{"formula": "BiSb3Se6", "sg": "Pm", "xc": "rVV10", "volume [Å³ per atom]": 28.7}